{"formula": "LaScTl2Se4", "sg": "P2/m", "case": "neutral Sc vacancy, 32-atom cell, from the pure elements", "xc": "OFR2", "remark": "doubtful: it includes the strain energy of another functional's geometry", "formation energy [eV]": 6.5}